First-principles data

MACE-MPA-0 (machine-learned potential) predicts that MgCdZn4O6 in P3m1 (+1.5% uniaxial deformation along [1-100]) has a strain energy per atom of 0.906 meV atom⁻¹ and a σ_uniaxial (tensile > 0) of 1.495 GPa.
DFT-r2SCAN predicts that BaSrTi2O6 in P4/mmm (+2.4% strain along the [100] axis, no transverse cell relaxation) has a strain energy per atom of 7.401 meV atom⁻¹ and a σ_uniaxial (tensile > 0) of 7.813 GPa.
MACE-MPA-0+D3(BJ) (machine-learned potential) gives NbVO5 in Pnma ((001)-plane biaxial strain: +1.2%) a strain energy per atom of 2.234 meV atom⁻¹ and an avg. in-plane stress (+ = tension) of 1.726 GPa.
EAM (force field) predicts that Fe7Co in Im-3m ((001)-plane biaxial strain: +1.2%) has a strain energy per atom of 1.988 meV atom⁻¹ and an avg. in-plane stress (+ = tension) of 2.290 GPa.
MACE-MPA-0 (machine-learned potential) gives a 2D sheet of NbMoSe2Te2 (in-plane εxx = εyy = +3%) a strain energy per atom of 14.30 meV atom⁻¹ and a mean in-plane 2D stress (positive = tensile) of 1.976 N/m.
PET-MAD-S 1.6 (machine-learned potential) gives cinnabar-type HgTe ((0001)-plane biaxial strain: +0.75%) a strain energy per atom of 0.189 meV atom⁻¹ and an avg. in-plane stress (+ = tension) of 0.119 GPa.
Stillinger-Weber (force field) predicts that zinc-blende ZnS in F-43m (+1% uniaxial deformation along [110]) has a strain energy per atom of 0.359 meV atom⁻¹ and a σ_uniaxial (tensile > 0) of 0.583 GPa.
PET-OMAD-S (machine-learned potential) gives Ta3W2Cr3N4 in P4mm (under biaxial strain of +2.4% in the (001) plane, other dimensions fixed) a strain energy per atom of 30.55 meV atom⁻¹ and an avg. in-plane stress (+ = tension) of 17.02 GPa.
DFT-r2SCAN gives SnSi2 in I-4m2 ((110)-plane biaxial strain: +0.8%) a strain energy per atom of 1.264 meV atom⁻¹ and an avg. in-plane stress (+ = tension) of 1.023 GPa.
SCAN predicts that CdMg4O5 in I-4m2 (-2.4% biaxial strain in the (001) plane, other dimensions held) has a strain energy per atom of 12.93 meV atom⁻¹ and an avg. in-plane stress (+ = tension) of -6.981 GPa.
MACE-MPA-0 (machine-learned potential) predicts that In4Al2B2Sb3As5 in Amm2 (+1.12% shear strain between [100] and [010]) has a strain energy per atom of 0.138 meV atom⁻¹ and a stress in shear of 0.152 GPa.
rigid-ion Morse (force field) gives Ba2ZrTiO6 in Amm2 (under +2.25% shear between [010] and [100]) (remark: doubtful) a strain energy per atom of 2.221 meV atom⁻¹ and a stress in shear of 2.283 GPa.
SevenNet-0 (machine-learned potential) gives zinc-blende GaAs in F-43m (-1.5% biaxial strain in the (001) plane) a strain energy per atom of 2.819 meV atom⁻¹ and an avg. in-plane stress (+ = tension) of -1.274 GPa.
r2SCAN+rVV10 gives Zr2Sn3Se10 in C2/m (+3% biaxial strain in the (100) plane) a strain energy per atom of 12.53 meV atom⁻¹ and an avg. in-plane stress (+ = tension) of 2.421 GPa.
DFT-PBE predicts that Y3NiAlS7 in P63 (under biaxial strain of +2% in the (0001) plane, other dimensions fixed) (remark: not the ground state) has a strain energy per atom of 7.058 meV atom⁻¹ and an avg. in-plane stress (+ = tension) of 2.659 GPa.
PET-OMat-S+D3(BJ) (machine-learned potential) predicts that Rb2Ni3S4 in Fmmm (-1.5% uniaxial deformation along [010]) has a strain energy per atom of 0.796 meV atom⁻¹ and a σ_uniaxial (tensile > 0) of -0.823 GPa.